DFT results

compound & space group & method & result \\
\hline
aluminum monosulfide & C2/m, #12 & r²SCAN+rVV10 shifted to the HSE06 gap & static refractive index n(0) 2.41; high-frequency dielectric constant 5.82; RI at 589 nm 2.60; long-wavelength Δn 0.194; birefringence at a wavelength of 589 nm 0.321; lowest photon energy with direct absorption coefficient α$_{dir}$ ≥ 1 μm⁻¹ 2.44 eV \\
MgScO(BO3) & Pmc21 & r2SCAN & electron effective mass m$_{n}$* (density of states) 2.8 m_0; effective density of states at the conduction band edge at 300 K 1.2e+20 per cm³; CB1–CB2 separation 0.10 eV; hole effective mass m$_{p}$* 8.4 m_0; density of states effective mass of holes 14 m_0; effective valence band density of states (300 K) 1.3e+21 per cm³ \\
PdGaSb & P42/mmc & r2SCAN & nearest-neighbour Pd–Ga distance 2.72 Å; nearest-neighbour Pd–Sb distance 2.72 Å \\
Zn$_{2}$SnTa$_{2}$O$_{8}$ & C2/c, #15 & r²SCAN shifted to the HSE06 gap & lowest photon energy with direct absorption coefficient α$_{dir}$ ≥ 1 μm⁻¹ 3.79 eV; computed absorption onset energy minus bandgap 0.09 eV; lowest photon energy with direct absorption coefficient α$_{dir}$ ≥ 10 μm⁻¹ 3.89 eV; optical absorption coefficient for vertical transitions at a wavelength of 589 nm 0.00 per μm; η$_{max}$ of an ideal 0.5 μm thick solar cell (direct transitions only) 0.3 % \\
NaAg$_{2}$Br$_{2}$Cl & Cmc2$_{1}$, #36 & r²SCAN+rVV10 & electron occupation of the 4d subshell per silver atom 9.9; Ag 4d-band center vs. VBM (occupied states) -1.99 eV; electron occupation of the 4p subshell per bromine atom 5.6; Br 4p-band center vs. VBM (occupied states) -2.41 eV; electron occupation of the 3p subshell per chlorine atom 5.7; Cl 3p-band center vs. VBM (occupied states) -2.85 eV \\
Ca2AgSb & Fm-3m & r²SCAN+rVV10 & fraction of incident sunlight absorbed by an opaque specimen 49 %; visible light transmission (VLT) through a 10 nm film 39 %; mean ε2 over 800–2500 nm (interband only, no Drude term) 39 \\
TbCoSi$_{3}$ & I4mm, #107 & r2SCAN & modulus of rigidity 78.5 GPa; Young modulus 197 GPa; Poisson's ratio ν 0.25; mass per unit volume 6.48 g/cc; modulus of hydrostatic compression 132 GPa; Ranganathan–Ostoja-Starzewski anisotropy index 0.02 \\
LaMg6Ag6 & Immm & r2SCAN & average QTAIM charge of La 1.24 e; average QTAIM charge of Mg 1.25 e; average QTAIM charge of Ag -1.44 e \\